Simulation summary

With DFT-PBEsol, we obtain for TiNbSiGe (space group Pmmm) an E_f of -0.45 eV atom⁻¹.
Calculations on smithsonite (CO₃Zn) with DFT-PBEsol yield an electron band mass of 0.67 m₀.
With MS2, we obtain for trigonal GePt₆Si₂ (space group P31m, No. 157) (remark: doubtful) a calculated band gap E_g of 0.00 eV.
With DFT-PBEsol, we obtain for SrCaMg4 (space group P63mc) (-1.5% biaxial strain in the (0001) plane) a DOS within ~0.4 eV of E_F of 0.753 states/eV per atom, an energy relative to the unstrained structure of 2.642 meV/atom and a ⟨σ_∥⟩ (tension positive) of -0.905 GPa.